Task: estimate the HSE06 result for a substitutional Zn at the Ga dangling-bond site (three N neighbours) near the interface between SiO2 and the polar faces of Al0.25Ga0.75N (in Al0.25Ga0.75N, 0.6 Å from the metal-polar Al0.25Ga0.75N(0001)/SiO2 interface (no. 1)) (remark: one site in one model).
Answer: M_tot (spin) for charge state 0 0.00 Bohr magnetons, Zn–N bond length, the shortest bond of the Zn atom, in charge state 0 1.949 angstrom and IAO charge of the Zn atom, charge state 0 1.47 e

Task: estimate the HSE06 result for a regular Si-Si bond with added H and Cl near the interface of Si4O5N2 on Si(001) (1.0 Å into the Si from interface 1) (remark: one site in one model; its rebonding leaves an atom further out short of a bond; the defect moves or rebonds away from this site).
Answer: M_tot (spin) for charge state -1 1 Bohr magnetons and largest atomic Hirshfeld spin population, on Si, charge state -1 0.48 Bohr magnetons

Q: What does HSE06 give for a single oxygen vacancy with an added NH unit near the amorphous ZrO2/amorphous Al2O3 heterointerface (0.1 angstroms inside the Al2O3 (amorphous) from interface 1) (remark: one site in one model)?
A: The M_tot (spin) for charge state +1 is 1 Bohr magnetons and the largest atomic Hirshfeld spin population, on N, charge state +1 is 0.74 Bohr magnetons.

Task: estimate the HSE06 result for an N vacancy with added H near the interface of Si3N4 on the polar faces of Al0.25Ga0.75N (1.4 Å into the Al0.25Ga0.75N from interface 1, the metal face, (0001), of Al0.25Ga0.75N against Si3N4) (remark: one site in one model).
Answer: M_tot (spin) for charge state -2 0.00 Bohr magnetons, H–Ga bond length, the shortest bond of the H atom, in charge state -2 1.673 angstrom and IAO charge of the H atom, charge state -2 -0.14 e

Q: What does HSE06 give for a Si vacancy near the interface of nitrided SiO2 on Si(110) (2.7 Å into the Si from interface 1, at a site bonded to 4 Si) (remark: one site in one model; its rebonding leaves an atom further out short of a bond)?
A: The M_tot (spin) for charge state +2 is 0.00 Bohr magnetons and the smallest Si-Si interatomic distance across the vacant site (charge state +2) is 2.37 angstrom.

Task: estimate the RPBE-D3(0) on r²SCAN+rVV10 geometries result for graphene (free-standing) with a divacancy whose 4 rim atoms are O instead of C, plus one Cl atom (TS geometry for crossing the membrane) (remark: bonds of the sheet break open; the spin state depends on the k-mesh).
Answer: net spin moment 0.00 Bohr magnetons

Q: What does HSE06 give for a Si dangling bond (Si_3≡Si•) with added O near the HfSiO4/Si(001) interface (0.6 Å deep in Si, interface 2, bottom Si(001)/HfSiO4 interface) (remark: one site in one model; the passivant also bonds to other atoms; the defect moves or rebonds away from this site; its rebonding leaves an atom further out short of a bond)?
A: The M_tot (spin) for charge state +1 is 0.00 Bohr magnetons, the O–Si bond length, the shortest bond of the O atom, in charge state +1 is 1.573 angstrom and the IAO charge of the O atom, charge state +1 is -0.83 e.

Task: estimate the HSE06 result for missing O atom near the interface of a HfO2 film on GaAs(110) (site 0.0 Å inside GaAs from interface 1, where the upper (110) face of GaAs meets HfO2, with 1 Ga and 1 Hf nearest neighbours) (remark: one site in one model).
Answer: M_tot (spin) for charge state +2 0.00 Bohr magnetons and shortest Ga-Hf distance across the vacancy in charge state +2 4.20 angstrom

Task: estimate the HSE06 result for substitutional Sn at the Si site near the interface between SiO2 and the polar faces of 4H-SiC (1.2 Å into the amorphous SiO2 from interface 2, the C face, (000-1), of 4H-SiC against SiO2, at a site bonded to 1 C + 3 O) (remark: one site in one model; its depth differs with its charge).
Answer: M_tot (spin) for charge state -2 0.00 Bohr magnetons, Sn–O bond length, the shortest bond of the Sn atom, in charge state -2 2.001 angstrom and IAO charge of the Sn atom, charge state -2 0.93 e

Task: estimate the HSE06 result for an N vacancy with added H near the Al2SiO5/GaN(0001) interface (in the GaN, 0.8 Å away from interface 2 with Al2SiO5, nitrogen face (000-1)) (remark: one site in one model; its depth differs with its charge).
Answer: M_tot (spin) for charge state -1 1 Bohr magnetons, H–Si bond length, the shortest bond of the H atom, in charge state -1 1.447 angstrom, IAO charge of the H atom, charge state -1 -0.21 e and largest atomic Hirshfeld spin population, on Ga, charge state -1 0.21 Bohr magnetons

Task: estimate the HSE06 result for W replacing Zn, plus added H, near the interface of an amorphous HfO2 layer on amorphous InGaZn4O7 (0.3 angstroms inside the HfO2 (amorphous) from interface 1) (remark: one site in one model; the passivant doesn't stay bonded at the defect).
Answer: M_tot (spin) for charge state +5 0.00 Bohr magnetons

Q: What does HSE06 give for an O vacancy with added 2 H near the interface of amorphous HfO2 on amorphous SiO2 (1.5 Å into the amorphous SiO2 from interface 1) (remark: one site in one model)?
A: The M_tot (spin) for charge state 0 is 0.00 Bohr magnetons.

Task: estimate the HSE06 result for interstitial hydrogen near the interface of amorphous SiO2 on (-201) β-Ga2O3 (on the a-SiO2 side, 1.6 Å from interface 2, bonds: 1 O at charge +1, 1 Ga at charge -1) (remark: one site in one model; the H stays a proton, with its electrons on the stack's own atoms).
Answer: M_tot (spin) for charge state 0 1 Bohr magnetons, H–O bond length, the shortest bond of the H atom, in charge state 0 1.038 angstrom, IAO charge of the H atom, charge state 0 0.33 e and largest atomic Hirshfeld spin population, on Ga, charge state 0 0.42 Bohr magnetons

Task: estimate the HSE06 result for N on O's site near the interface of SiO2 on Si3N4 (0.3 Å into the amorphous SiO2 from interface 2, at a site bonded to 2 Si) (remark: one site in one model).
Answer: M_tot (spin) for charge state +1 0.00 Bohr magnetons, N–O bond length, the shortest bond of the N atom, in charge state +1 1.457 angstrom and IAO charge of the N atom, charge state +1 -0.66 e

Task: estimate the HSE06 result for vanadium on Zr's site in free-standing monolayer ZrNCl (β) (remark: such sites, shapes and spins missed their lab check).
Answer: total spin moment, charge state -1 2 Bohr magnetons, V–N bond length to the nearest neighbor (q = -1) 2.09 angstrom and Bader partial charge on the V atom, cell charge -1 1.79 e

Task: estimate the HSE06 result for N substituting for O near the a-Al2O3/a-InGa3Zn2O8 interface (a-Al2O3 side, 5.2 Å from interface 1, site with 4 Al nearest neighbors) (remark: one site in one model).
Answer: M_tot (spin) for charge state +3 2 Bohr magnetons, N–O bond length, the shortest bond of the N atom, in charge state +3 1.215 angstrom, IAO charge of the N atom, charge state +3 -0.13 e and largest atomic Hirshfeld spin population, on N, charge state +3 0.99 Bohr magnetons

Task: estimate the HSE06 result for interstitial H in the GeO2/Ge(001) interface region (on the a-GeO2 side, 0.3 Å from interface 1, bonds: 1 O at charge +1, 1 Ge at charge -1) (remark: one site in one model).
Answer: M_tot (spin) for charge state +1 0.00 Bohr magnetons, H–O bond length, the shortest bond of the H atom, in charge state +1 0.985 angstrom and IAO charge of the H atom, charge state +1 0.40 e